DFT results

Within r2SCAN+rVV10, the reaction N-H* + hexyne → N-(hexyne·H)* (hexyne = 3-hexyne) on amorphous Si3N4 with 4.3 NH2 and 4.3 NH per nm² (1.16 nm² cell) (remark: its edge-sharing tetrahedra may be unusually reactive; one patch of a glass that a learned potential made; the slab has a lower form) is found to have a bond distance of the new H-C bond in the final state of 1.09 Å and a bond distance of the new C-N bond in the final state of 1.40 Å. Within r²SCAN, an O atom (bonded to 1 In, 2 Ga and 1 Zn at 1.83 to 2.43 Å) in amorphous oxide with a metal composition of In:Ga:Zn = 1:3:2 (defect-free quenched configuration #4) (remark: such values missed their lab check; a learned potential made the glass) is found to have a C_Q (e²qQ/h) of ¹⁷O of -3.00 MHz and a ηQ of 0.86. Interstitial F next to interstitial H in wurtzite GaN (P63mc) (charge 0, Cs symmetry, local vibrational mode: the 2nd highest of 8, a bend or wag of H across its bond to N) was studied in RPBE at r2SCAN's lattice, where its harmonic vibrational frequency equals 1028 cm⁻¹. Within harmonic transition-state theory on RPBE//rev-vdW-DF2, dissociation of adsorbed CC(O)CC(CF2)O into CCCC(CF2)O* and O* on Al-terminated θ-CuAl2(001) (remark: the surface itself rearranges; only an estimate, as no saddle converged) is found to have a log₁₀ of the forward rate constant kf (s⁻¹) at 200 °C of 7.6, a log₁₀ of the forward rate constant kf (s⁻¹) at 300 °C of 8.6, a log₁₀ of the forward rate constant kf (s⁻¹) at 400 °C of 9.3 and a log10 kb (s⁻¹ per site, unit coverages) at 300 °C of -7.6.